Calculated properties

According to LDA, the (010) surface of La4N2O3 (space group C2/m) (7.3 Å film) has a CBM depth below vacuum of 1.9 eV.